DFT results

- Br6CsMnSc [P312], (11-20)-oriented surface, 10.2 Å film: DFT (PBEsol) electron affinity (EA) 3.73 eV
- As4B2GaIn [P1], (010)-oriented surface, 3.7 Å film: BEEF-vdW electron affinity (EA) 4.12 eV
- N3ScY2 [P-3m1], (11-20)-oriented surface, 10.0 Å film: hybrid DFT (HSE06) electron affinity (EA) 1.90 eV
- H2HfSe [R-3m], 2D sheet, 3 layers: r²SCAN+D3(BJ) electron affinity (EA) 4.75 eV